DFT results

When V_O defect in the interface region of GeO₂ on Ge(001) (2.1 Å into the amorphous GeO2 from interface 1, total charge 0, reaction: Ge-Ge + H2O → Ge-OH + H-Ge) is calculated with r2SCAN+rVV10 (remark: one path at one site in one model; not checked against measurements), the energy of the initial state relative to the neutral site alone and H2O in the gas is -0.28 eV and the energy of the final state relative to the neutral site alone and H2O in the gas is 0.52 eV.